Within r2SCAN+rVV10, the reaction Zr(C2H5)3* + F* + Zn(C2H5)2(g) → Zr(C2H5)4* + ZnF(C2H5)(g) at a top Zr atom (originally bonded to 6 F; already out on the surface, 6.4 Å from its lattice site) on fluorinated m-ZrO2(-111) with 18.0 F/nm² (1.33 nm² supercell with the surface rebuilt) (remark: not checked against measurements; includes a rearrangement of the surface; the surface has many rebuilt forms, and lower ones may exist; the surface is metastable, as it has a lower form) is found to have a reaction energy of the ligand uptake step of 1.91 eV.

The reaction CdI* + F* + SiI4(g) → CdI2* + SiFI3(g) at a top Cd atom (originally bonded to 7 F) on (111) CdF2 surface (1.50 nm² slab cell) was studied in HSE06-D3(BJ)//r2SCAN+rVV10 (remark: not checked against measurements; a state may be metastable), where its reaction energy of the ligand uptake step equals -1.72 eV.

The reaction Pb(Me2amd)* + F* + H(Me2amd)(g) → Pb(Me2amd)2* + HF(g) (Me2amd = N,N'-dimethylacetamidinate) at a top Pb atom (originally bonded to 7 F) on β-PbF2 (111) facet (1.35 nm² slab cell) was studied in HSE06-D3(BJ)//r2SCAN+rVV10 (remark: not checked against measurements; may include a rearrangement of the surface), where its reaction energy of the ligand uptake step equals 0.57 eV.

Within ωB97M-V//r2SCAN+rVV10, the reaction Mg(acnac)* + F* + Hacnac(g) → Mg(acnac)2* + HF(g) (acnac = 4-iminopent-2-en-2-olate) at a top Mg atom (originally bonded to 5 F) on MgF2(110) (1.58 nm² cell) (remark: not checked against measurements; a state may be metastable) is found to have a reaction energy of the ligand uptake step of 1.05 eV.

Within ωB97M-V//r2SCAN+rVV10, the reaction Si* + F* + iPrOH(g) → Si(OiPr)* + HF(g) at a top Si atom (originally bonded to 3 N and 1 F) on β-Si3N4(0001) (θ_F = 6.0 nm⁻², θ_NH = 6.0 nm⁻²) (1.50 nm² slab cell) (remark: not checked against measurements) is found to have a reaction energy of the ligand uptake step of 0.16 eV.

The reaction Sn* + F* + Hdmae(g) → Sn(dmae)* + HF(g) (dmae = 2-dimethylaminoethoxide) at a top Sn atom (originally bonded to 5 O and 1 F) on fluorinated rutile SnO2(110), with 9.3 F per nm² (1.29 nm² cell) was studied in rev-vdW-DF2//r2SCAN+rVV10 (remark: not checked against measurements; a ligand is more a radical than an anion; a state may be metastable; its electronic state is in doubt; sensitive to the slab's thickness), where its reaction energy of the ligand uptake step equals -1.04 eV.

The reaction Y(acac)* + F* + Sn(acac)2(g) → Y(acac)2* + SnF(acac)(g) at the added Y atom (originally bonded to 6 F) on YF3(010) + 1 YF3 unit (1.66 nm² slab cell) was studied in r2SCAN+rVV10 (remark: not checked against measurements), where its reaction energy of the ligand uptake step equals -0.21 eV.

Within r2SCAN+rVV10, the reaction Ti(dmae)2* + Hdmae(g) → Ti(dmae)3* + H* (on O) (dmae = 2-dimethylaminoethoxide) at a top Ti atom (originally bonded to 5 O) on unmodified anatase TiO2(101) (1.55 nm² slab cell) (remark: not checked against measurements; a state may be metastable; crowded by its periodic images) is found to have a reaction energy of the ligand uptake step of -0.52 eV.

The reaction Si(acac)* + Hacac(g) → Si(acac)2* + H* (on O) at a top Si atom (originally bonded to 4 O) on amorphous SiO2 with a free OH coverage of 1.4 per nm² (1.45 nm² slab cell) was studied in r2SCAN+rVV10 (remark: not checked against measurements; a state may be metastable; another Si also takes a fifth neighbour, which the equation doesn't show; crowded by its periodic images; one patch of a glass that a learned potential made; the site is in a strained three-membered ring; the surface is metastable, as it has a lower form), where its reaction energy of the ligand uptake step equals -0.66 eV.

The reaction Al* + F* + SiI4(g) → AlI* + SiFI3(g) at a top Al atom (originally bonded to 3 F and 3 O) on fluorinated α-Al2O3 (0001) surface with an F coverage of 10.2 nm⁻² (1.37 nm² supercell with the surface rebuilt) was studied in rev-vdW-DF2//r2SCAN+rVV10 (remark: not checked against measurements; the surface has many rebuilt forms, and lower ones may exist), where its reaction energy of the ligand uptake step equals -0.49 eV.

Within HSE06-D3(BJ)//r2SCAN+rVV10, the reaction Al* + F* + H2O(g) → Al(OH)* + HF(g) at the added Al atom (originally bonded to 5 F) on α-AlF3(01-12) with an added AlF3 monomer (1.92 nm² slab cell) (remark: not checked against measurements) is found to have a reaction energy of the ligand uptake step of 0.04 eV.

Within r2SCAN+rVV10, the reaction Sc(HCOO)* + F* + HCOOH(g) → Sc(HCOO)2* + HF(g) at a top Sc atom (originally bonded to 6 F) on ScF3(100) surface at a six-coordinate site (1.62 nm² slab cell) (remark: not checked against measurements) is found to have a reaction energy of the ligand uptake step of -0.17 eV.

The reaction Hf(OCH3)3* + F* + CH3OH(g) → Hf(OCH3)4* + HF(g) at a top Hf atom (originally bonded to 6 F) on HfF4 in amorphous form (1.39 nm² slab cell) was studied in rev-vdW-DF2//r2SCAN+rVV10 (remark: not checked against measurements; a state may be metastable; one site of one small amorphous model), where its reaction energy of the ligand uptake step equals 0.51 eV.

The reaction Ca* + F* + C2H6(g) → Ca(C2H5)* + HF(g) at a top Ca atom (originally bonded to 7 F) on CaF2(111) (1.52 nm² cell) was studied in ωB97M-V//r2SCAN+rVV10 (remark: not checked against measurements), where its reaction energy of the ligand uptake step equals 3.29 eV.

Within r2SCAN+rVV10, the reaction Hf(OCH3)2* + F* + CH3OH(g) → Hf(OCH3)3* + HF(g) at a top Hf atom (originally bonded to 6 F) on (-111) HfF4 surface (1.78 nm² slab cell) (remark: not checked against measurements; a state may be metastable) is found to have a reaction energy of the ligand uptake step of 0.29 eV.

The reaction Zn* + F* + CH3COOH(g) → Zn(CH3COO)* + HF(g) at a top Zn atom (originally bonded to 5 F) on (110) ZnF2 surface (1.65 nm² slab cell) was studied in ωB97M-V//r2SCAN+rVV10 (remark: not checked against measurements), where its reaction energy of the ligand uptake step equals -0.73 eV.